Relaxed structures from a DFT study of Sn(NMe2)4 adsorbed on aminated monoclinic HfO2(001), with 3.8 bridging NH2 and 3.8 bridging OH per nm²

They can include metastable forms and reference structures, such as a clean host or a free molecule. Learned potentials proposed many of the starting structures, and made any amorphous part.

A slab (C8H48Hf32N12O64Sn), relaxed in r2SCAN+rVV10 with the first 40 atoms held:
165
Lattice="10.179 0 0 0 10.3684 0 0 0 36" pbc="T T F"
H 4.284 1.05 5.001
H 9.373 1.047 5
H 4.287 6.232 5
H 9.374 6.232 5.001
H 3.098 2.048 5.49
H 8.188 2.046 5.488
H 3.101 7.231 5.486
H 8.187 7.23 5.488
N 3.767 1.36 5.815
N 8.857 1.359 5.814
N 3.769 6.543 5.813
N 8.856 6.543 5.814
O 4.429 3.962 6.258
O 9.518 3.962 6.258
O 4.428 9.146 6.258
O 9.518 9.146 6.258
H 0.518 0.019 6.366
H 5.608 0.019 6.365
H 0.519 5.203 6.365
H 5.607 5.203 6.369
O 1.145 0.739 6.639
O 6.234 0.739 6.64
O 1.146 5.925 6.638
O 6.234 5.923 6.642
Hf 2.993 4.974 7.156
Hf 8.082 4.974 7.157
Hf 2.992 10.159 7.157
Hf 8.082 10.158 7.157
Hf 5.071 2.413 7.383
Hf 10.161 2.412 7.382
Hf 5.071 7.597 7.383
Hf 10.16 7.596 7.383
O 1.775 3.385 7.637
O 6.864 3.384 7.637
O 1.775 8.568 7.637
O 6.864 8.569 7.637
O 3.574 1.24 8.471
O 8.664 1.239 8.471
O 3.574 6.424 8.47
O 8.663 6.423 8.471
O 4.041 3.897 8.766
O 9.126 3.896 8.775
O 4.043 9.081 8.769
O 9.127 9.084 8.778
O 0.776 1.694 9.332
O 5.874 1.692 9.332
O 0.78 6.877 9.33
O 5.869 6.879 9.332
Hf 2.465 2.773 9.648
Hf 7.557 2.775 9.662
Hf 2.464 7.961 9.651
Hf 7.55 7.967 9.662
Hf 4.715 0.213 10.111
Hf 9.781 0.226 10.118
Hf 4.697 5.404 10.102
Hf 9.782 5.408 10.11
O 1.317 4.3 10.358
O 6.411 4.297 10.364
O 1.319 9.496 10.351
O 6.427 9.493 10.379
O 3.138 1.329 11.034
O 3.129 6.515 11.038
O 8.213 6.521 11.044
O 8.204 1.335 11.086
O 3.62 3.836 11.306
O 8.713 3.83 11.337
O 3.629 9.02 11.311
O 8.719 9.034 11.34
O 0.329 0.863 12.027
O 5.432 0.851 12.03
O 0.329 6.045 12.015
O 5.425 6.035 12.011
Hf 2.046 4.943 12.25
Hf 2.053 10.13 12.248
Hf 7.147 4.942 12.262
Hf 7.172 10.146 12.314
Hf 4.28 2.396 12.688
Hf 4.3 7.586 12.698
Hf 9.38 7.604 12.718
Hf 9.354 2.388 12.759
O 0.874 3.463 13.03
O 5.98 3.453 13.029
O 0.921 8.617 12.992
O 6.022 8.622 12.998
O 2.703 1.277 13.576
O 2.715 6.458 13.587
O 7.81 6.458 13.598
O 7.779 1.278 13.729
O 3.187 3.938 13.858
O 8.251 3.934 13.9
O 3.198 9.117 13.861
O 8.324 9.15 13.939
O 4.93 1.824 14.721
O 4.959 7.018 14.729
O 10.063 6.992 14.742
O 10.042 1.841 14.783
Hf 1.699 7.918 14.949
Hf 6.789 7.929 14.948
Hf 1.696 2.746 14.957
Hf 6.688 2.778 15.002
Hf 3.762 0.194 15.18
Hf 3.755 5.401 15.183
Hf 8.854 5.391 15.19
Hf 8.89 0.236 15.396
O 5.634 4.511 15.616
O 0.567 9.609 15.606
O 5.622 9.62 15.603
O 0.533 4.453 15.69
H 6.269 5.228 15.92
H 1.182 10.327 15.924
H 6.227 10.34 15.93
H 1.162 5.17 15.976
O 2.319 1.181 16.074
O 2.328 6.395 16.122
O 7.408 6.362 16.117
O 7.254 1.176 16.251
N 3.013 3.788 16.478
N 8.079 3.774 16.525
N 8.049 8.909 16.52
N 3.022 8.98 16.519
H 3.757 3.147 16.746
H 8.759 8.212 16.722
H 8.875 3.192 16.758
H 3.681 8.268 16.813
H 2.536 4.068 17.328
H 7.717 4.184 17.378
H 7.6 9.098 17.414
H 2.515 9.26 17.351
H 0.173 2.815 17.486
N 9.457 0.874 17.771
H 1.281 1.525 17.889
H 5.418 9.331 17.938
H 4.328 0.711 18.059
C 0.283 1.912 18.09
N 5.522 2.462 18.095
H 0.672 9.707 18.155
Sn 7.405 1.466 18.396
H 6.245 4.433 18.428
H 3.479 2.169 18.544
H 4.506 4.25 18.51
C 4.434 1.639 18.625
H 9.194 9.293 18.609
C 9.92 10.097 18.58
C 5.454 3.76 18.76
C 5.796 9.15 18.943
H 9.227 4.053 19.033
H 6.135 8.101 18.974
H 0.22 2.194 19.145
N 6.889 10.038 19.273
H 10.131 0.039 19.61
H 4.951 9.236 19.646
H 4.561 1.363 19.685
H 5.505 3.7 19.856
N 8.073 2.588 20.032
C 8.688 3.894 19.967
H 7.954 4.714 20.07
H 7.91 8.653 20.5
C 7.474 9.665 20.546
H 9.416 4.023 20.783
H 8.264 10.355 20.84
H 6.619 1.62 21.222
C 7.31 2.463 21.26
H 6.723 9.653 21.352
H 6.717 3.365 21.477
H 7.976 2.305 22.123

A slab (C8H48Hf32N12O64Sn), relaxed in r2SCAN+rVV10 with the first 40 atoms held:
165
Lattice="10.179 0 0 0 10.3684 0 0 0 36" pbc="T T F"
H 4.284 1.05 5.001
H 9.373 1.047 5
H 4.287 6.232 5
H 9.374 6.232 5.001
H 3.098 2.048 5.49
H 8.188 2.046 5.488
H 3.101 7.231 5.486
H 8.187 7.23 5.488
N 3.767 1.36 5.815
N 8.857 1.359 5.814
N 3.769 6.543 5.813
N 8.856 6.543 5.814
O 4.429 3.962 6.258
O 9.518 3.962 6.258
O 4.428 9.146 6.258
O 9.518 9.146 6.258
H 0.518 0.019 6.366
H 5.608 0.019 6.365
H 0.519 5.203 6.365
H 5.607 5.203 6.369
O 1.145 0.739 6.639
O 6.234 0.739 6.64
O 1.146 5.925 6.638
O 6.234 5.923 6.642
Hf 2.993 4.974 7.156
Hf 8.082 4.974 7.157
Hf 2.992 10.159 7.157
Hf 8.082 10.158 7.157
Hf 5.071 2.413 7.383
Hf 10.161 2.412 7.382
Hf 5.071 7.597 7.383
Hf 10.16 7.596 7.383
O 1.775 3.385 7.637
O 6.864 3.384 7.637
O 1.775 8.568 7.637
O 6.864 8.569 7.637
O 3.574 1.24 8.471
O 8.664 1.239 8.471
O 3.574 6.424 8.47
O 8.663 6.423 8.471
O 4.038 3.896 8.768
O 9.13 3.896 8.765
O 4.043 9.084 8.772
O 9.128 9.084 8.779
O 0.776 1.696 9.337
O 5.871 1.695 9.336
O 0.779 6.881 9.331
O 5.865 6.884 9.332
Hf 2.466 2.773 9.652
Hf 7.561 2.771 9.654
Hf 2.463 7.966 9.654
Hf 7.548 7.968 9.659
Hf 4.713 0.216 10.115
Hf 9.789 0.221 10.121
Hf 4.692 5.405 10.101
Hf 9.785 5.406 10.102
O 6.414 4.304 10.343
O 1.322 4.305 10.353
O 1.327 9.499 10.357
O 6.429 9.503 10.371
O 3.123 6.517 11.04
O 8.216 6.52 11.034
O 3.133 1.329 11.052
O 8.207 1.33 11.085
O 3.616 3.832 11.315
O 8.717 3.821 11.304
O 3.63 9.023 11.318
O 8.718 9.032 11.341
O 0.334 0.852 12.033
O 5.429 0.85 12.039
O 0.321 6.035 12.017
O 5.419 6.032 12.001
Hf 7.151 4.951 12.228
Hf 2.043 4.94 12.254
Hf 2.069 10.134 12.271
Hf 7.164 10.138 12.31
Hf 4.263 2.387 12.708
Hf 9.361 2.387 12.736
Hf 4.29 7.582 12.698
Hf 9.387 7.607 12.714
O 0.883 3.441 13.015
O 5.966 3.463 13.004
O 0.936 8.609 12.981
O 6.032 8.59 12.961
O 2.697 1.271 13.624
O 2.71 6.452 13.589
O 7.808 6.462 13.576
O 7.777 1.279 13.718
O 8.263 3.95 13.829
O 3.174 3.933 13.877
O 3.216 9.135 13.891
O 8.316 9.157 13.948
O 4.922 1.844 14.743
O 4.966 6.979 14.709
O 10.053 7.013 14.735
O 10.017 1.844 14.788
Hf 6.715 2.784 14.916
Hf 1.695 7.92 14.934
Hf 6.783 7.906 14.911
Hf 1.674 2.745 14.973
Hf 3.752 5.386 15.196
Hf 8.848 5.398 15.164
Hf 3.76 0.215 15.275
Hf 8.849 0.255 15.408
O 5.623 9.58 15.516
O 0.539 4.465 15.649
O 0.519 9.613 15.584
O 5.62 4.461 15.663
H 1.164 5.183 15.945
H 1.13 10.32 15.927
H 6.158 10.288 15.95
H 6.262 5.167 15.965
O 2.276 1.205 16.137
O 2.321 6.385 16.114
O 7.41 6.365 16.104
O 7.217 1.229 16.26
H 8.888 3.084 16.376
N 8.123 3.751 16.369
N 2.993 3.8 16.528
N 7.996 8.911 16.549
N 2.943 8.954 16.501
H 8.71 8.211 16.731
H 3.643 3.082 16.824
H 3.61 8.252 16.797
H 7.813 3.819 17.334
H 2.42 9.213 17.328
H 2.489 4.1 17.355
H 7.427 8.906 17.39
H 0.929 2.055 17.715
N 9.389 0.826 17.795
H 9.604 2.965 18.001
H 5.638 3.764 17.984
N 5.164 0.457 18.136
H 5.542 8.734 18.065
H 9.843 9.134 18.134
C 10.134 2.043 18.211
H 1.032 10.247 18.205
Sn 7.26 1.056 18.426
C 10.154 10.122 18.458
H 4.31 2.342 18.604
H 3.977 9.192 18.736
C 5.032 9.474 18.69
H 3.232 0.964 18.779
H 6.662 4.96 18.76
C 4.264 1.306 18.927
C 6.188 3.974 18.902
N 7.181 2.96 19.178
H 0.146 2.02 19.291
H 8.283 8.554 19.417
H 10.063 10.19 19.547
H 5.459 4.082 19.721
H 5.423 9.392 19.709
H 4.47 1.282 20.008
H 8.666 4.185 20.059
N 7.59 0.016 20.218
C 8.011 3.333 20.305
C 7.899 8.978 20.345
H 8.639 2.503 20.627
H 7.019 8.378 20.633
H 8.664 8.811 21.12
H 7.4 3.638 21.17
H 6.523 1.498 21.268
C 6.863 0.469 21.386
H 5.977 10.216 21.607
H 7.506 0.43 22.279

A slab (C8H48Hf32N12O64Sn), relaxed in r2SCAN+rVV10 with the first 40 atoms held:
165
Lattice="10.179 0 0 0 10.3684 0 0 0 36" pbc="T T F"
H 4.284 1.05 5.001
H 9.373 1.047 5
H 4.287 6.232 5
H 9.374 6.232 5.001
H 3.098 2.048 5.49
H 8.188 2.046 5.488
H 3.101 7.231 5.486
H 8.187 7.23 5.488
N 3.767 1.36 5.815
N 8.857 1.359 5.814
N 3.769 6.543 5.813
N 8.856 6.543 5.814
O 4.429 3.962 6.258
O 9.518 3.962 6.258
O 4.428 9.146 6.258
O 9.518 9.146 6.258
H 0.518 0.019 6.366
H 5.608 0.019 6.365
H 0.519 5.203 6.365
H 5.607 5.203 6.369
O 1.145 0.739 6.639
O 6.234 0.739 6.64
O 1.146 5.925 6.638
O 6.234 5.923 6.642
Hf 2.993 4.974 7.156
Hf 8.082 4.974 7.157
Hf 2.992 10.159 7.157
Hf 8.082 10.158 7.157
Hf 5.071 2.413 7.383
Hf 10.161 2.412 7.382
Hf 5.071 7.597 7.383
Hf 10.16 7.596 7.383
O 1.775 3.385 7.637
O 6.864 3.384 7.637
O 1.775 8.568 7.637
O 6.864 8.569 7.637
O 3.574 1.24 8.471
O 8.664 1.239 8.471
O 3.574 6.424 8.47
O 8.663 6.423 8.471
O 4.039 3.897 8.769
O 9.129 3.896 8.769
O 4.036 9.085 8.778
O 9.134 9.082 8.768
O 0.785 1.691 9.333
O 5.864 1.697 9.336
O 0.778 6.878 9.329
O 5.868 6.881 9.333
Hf 2.47 2.774 9.658
Hf 7.555 2.772 9.651
Hf 2.459 7.966 9.659
Hf 7.555 7.962 9.651
Hf 4.693 0.224 10.117
Hf 9.801 0.215 10.113
Hf 4.695 5.407 10.106
Hf 9.785 5.404 10.103
O 6.413 9.499 10.347
O 1.323 4.3 10.355
O 6.412 4.306 10.355
O 1.332 9.491 10.381
O 8.225 1.33 11.042
O 3.125 6.519 11.04
O 8.215 6.513 11.039
O 3.115 1.332 11.084
O 3.629 3.824 11.316
O 8.71 3.835 11.318
O 3.625 9.031 11.34
O 8.718 9.018 11.308
O 0.339 0.855 12.036
O 5.419 0.855 12.027
O 0.337 6.039 12.006
O 5.411 6.035 12.021
Hf 2.063 4.947 12.247
Hf 7.146 10.131 12.248
Hf 7.134 4.942 12.254
Hf 2.076 10.143 12.309
Hf 4.274 2.39 12.744
Hf 9.369 2.399 12.705
Hf 4.286 7.603 12.719
Hf 9.384 7.582 12.698
O 5.981 3.439 13.015
O 0.889 3.458 13.018
O 0.918 8.63 13.006
O 6.013 8.61 12.976
O 7.788 1.274 13.597
O 2.703 6.47 13.593
O 7.806 6.451 13.588
O 2.694 1.281 13.719
O 3.182 3.949 13.852
O 8.272 3.934 13.881
O 8.288 9.121 13.855
O 3.218 9.165 13.94
O 4.961 7.012 14.736
O 10.044 7.006 14.732
O 4.947 1.839 14.793
O 10.028 1.832 14.752
Hf 6.779 7.916 14.93
Hf 1.655 2.761 14.96
Hf 6.769 2.752 14.968
Hf 1.689 7.941 14.951
Hf 8.845 0.202 15.185
Hf 3.744 5.407 15.184
Hf 8.848 5.391 15.199
Hf 3.752 0.244 15.41
O 5.624 4.468 15.635
O 0.524 9.632 15.628
O 5.633 9.614 15.591
O 0.535 4.465 15.652
H 6.247 5.188 15.928
H 6.242 10.318 15.929
H 1.169 5.171 15.964
H 1.114 10.334 16.015
O 7.432 1.21 16.122
O 2.308 6.39 16.12
O 7.405 6.389 16.113
O 2.194 1.233 16.309
H 3.774 3.088 16.438
N 3.034 3.781 16.413
N 8.056 3.819 16.536
N 8.088 8.957 16.477
N 2.935 8.941 16.554
H 8.78 8.263 16.733
H 3.549 8.188 16.84
H 8.693 3.109 16.87
H 7.545 4.162 17.342
H 2.301 9.142 17.335
H 7.586 9.187 17.324
H 2.641 3.793 17.358
H 0.252 2.639 17.692
H 6.297 1.981 17.788
N 4.524 0.844 17.886
H 4.825 2.969 17.852
H 9.819 0.585 18.112
H 4.909 9.134 18.068
C 5.302 2.066 18.229
H 0.342 4.273 18.332
H 6.314 10.195 18.262
C 5.253 10.074 18.491
C 0.491 3.216 18.587
H 9.515 9.297 18.629
Sn 2.659 1.088 18.847
N 1.321 9.899 18.82
C 10.084 10.202 18.86
N 1.864 2.975 18.971
H 5.425 2.19 19.31
H 1.104 7.869 19.257
H 9.942 2.954 19.373
H 2.705 8.528 19.623
H 5.148 10.028 19.578
C 1.636 8.745 19.651
H 9.73 0.2 19.839
H 2.281 4.861 19.78
C 2.272 3.807 20.089
H 3.277 3.546 20.42
H 1.352 8.867 20.705
N 3.249 0.838 20.837
H 5.349 1.065 20.959
H 1.601 3.722 20.956
H 1.172 0.755 21.212
C 4.449 1.19 21.558
C 2.116 0.913 21.739
H 4.443 2.229 21.937
H 2.044 1.886 22.253
H 4.562 0.54 22.44
H 2.185 0.144 22.524

A slab (C8H48Hf32N12O64Sn), relaxed in r2SCAN+rVV10 with the first 40 atoms held:
165
Lattice="10.179 0 0 0 10.3684 0 0 0 36" pbc="T T F"
H 4.284 1.05 5.001
H 9.373 1.047 5
H 4.287 6.232 5
H 9.374 6.232 5.001
H 3.098 2.048 5.49
H 8.188 2.046 5.488
H 3.101 7.231 5.486
H 8.187 7.23 5.488
N 3.767 1.36 5.815
N 8.857 1.359 5.814
N 3.769 6.543 5.813
N 8.856 6.543 5.814
O 4.429 3.962 6.258
O 9.518 3.962 6.258
O 4.428 9.146 6.258
O 9.518 9.146 6.258
H 0.518 0.019 6.366
H 5.608 0.019 6.365
H 0.519 5.203 6.365
H 5.607 5.203 6.369
O 1.145 0.739 6.639
O 6.234 0.739 6.64
O 1.146 5.925 6.638
O 6.234 5.923 6.642
Hf 2.993 4.974 7.156
Hf 8.082 4.974 7.157
Hf 2.992 10.159 7.157
Hf 8.082 10.158 7.157
Hf 5.071 2.413 7.383
Hf 10.161 2.412 7.382
Hf 5.071 7.597 7.383
Hf 10.16 7.596 7.383
O 1.775 3.385 7.637
O 6.864 3.384 7.637
O 1.775 8.568 7.637
O 6.864 8.569 7.637
O 3.574 1.24 8.471
O 8.664 1.239 8.471
O 3.574 6.424 8.47
O 8.663 6.423 8.471
O 4.035 3.899 8.789
O 9.136 3.899 8.766
O 4.036 9.081 8.776
O 9.129 9.075 8.769
O 0.782 1.694 9.323
O 5.871 1.693 9.326
O 0.785 6.878 9.329
O 5.865 6.878 9.333
Hf 7.55 2.784 9.645
Hf 2.455 2.786 9.667
Hf 2.469 7.957 9.66
Hf 7.555 7.954 9.654
Hf 4.691 0.23 10.106
Hf 9.793 0.214 10.096
Hf 4.695 5.412 10.125
Hf 9.804 5.402 10.109
O 1.347 4.325 10.374
O 6.407 4.314 10.353
O 1.326 9.475 10.361
O 6.407 9.485 10.356
O 3.13 1.348 11.041
O 8.216 1.329 11.03
O 8.235 6.516 11.038
O 3.115 6.523 11.093
O 8.71 3.84 11.295
O 3.629 9.021 11.343
O 8.715 9.021 11.325
O 3.627 3.864 11.383
O 0.348 0.856 11.974
O 5.418 0.868 12.009
O 0.354 6.051 12.032
O 5.431 6.058 12.02
Hf 2.079 4.975 12.32
Hf 7.157 4.962 12.255
Hf 2.066 10.128 12.265
Hf 7.12 10.107 12.253
Hf 4.295 2.412 12.735
Hf 9.346 2.364 12.65
Hf 9.394 7.59 12.719
Hf 4.278 7.581 12.758
O 0.898 3.438 12.938
O 6.005 3.458 12.996
O 5.986 8.618 13.021
O 0.899 8.672 13.062
O 2.713 1.262 13.589
O 7.772 1.254 13.575
O 7.844 6.45 13.592
O 2.704 6.47 13.735
O 8.309 3.918 13.851
O 3.197 9.13 13.935
O 8.268 9.097 13.888
O 3.177 3.966 14.036
O 10.04 1.727 14.616
O 4.992 1.821 14.718
O 4.993 6.973 14.748
O 10.091 7.014 14.768
Hf 1.545 2.812 14.872
Hf 6.798 2.75 14.933
Hf 6.799 7.886 14.98
Hf 1.689 7.975 15.028
Hf 8.806 0.191 15.192
Hf 3.722 0.305 15.223
Hf 8.968 5.327 15.194
Hf 3.792 5.46 15.402
O 5.647 4.403 15.634
O 5.575 9.625 15.634
O 0.546 4.322 15.661
O 0.491 9.669 15.719
H 6.195 10.328 15.947
H 1.086 0.025 16.011
H 6.264 5.11 15.959
O 7.409 1.22 16.118
O 2.359 1.466 16.143
O 7.492 6.35 16.09
O 2.418 6.576 16.362
N 8.139 3.769 16.507
N 8.043 8.99 16.546
N 2.895 9.179 16.568
H 8.785 3.041 16.786
H 8.712 8.309 16.886
H 3.525 8.464 16.9
N 3.147 4.085 17.086
H 2.314 3.511 17.157
H 3.891 3.435 17.322
H 7.575 3.982 17.32
H 0.691 4.936 17.289
H 7.534 9.338 17.349
H 2.358 9.488 17.367
H 5.005 8.254 17.697
N 4.855 6.13 17.902
H 9.038 6.261 17.896
H 0.335 7.278 17.886
H 6.503 7.411 18.028
H 6.757 5.328 18.179
H 5.458 4.122 18.334
N 0.681 5.242 18.284
C 5.435 7.429 18.262
C 10.011 6.44 18.371
C 5.743 5.152 18.55
Sn 2.89 5.689 18.602
H 0.58 3.193 18.756
H 9.233 4.07 18.962
H 3.462 8.912 19.023
H 2.691 2.57 19.136
C 0.137 4.133 19.087
H 5.331 7.65 19.334
H 9.839 6.698 19.413
H 1.793 9.258 19.513
H 5.771 5.273 19.64
C 2.705 8.681 19.764
H 4.271 2.56 19.931
N 2.458 7.269 19.877
C 3.228 2.925 20.017
H 0.383 4.272 20.138
N 3.148 4.355 20.173
H 3.064 9.083 20.725
H 2.792 2.41 20.887
C 1.608 7.011 21.018
H 0.664 7.58 20.975
H 1.373 5.95 21.107
H 4.846 4.344 21.444
C 3.829 4.769 21.378
H 3.92 5.856 21.421
H 2.106 7.312 21.954
H 3.293 4.439 22.283
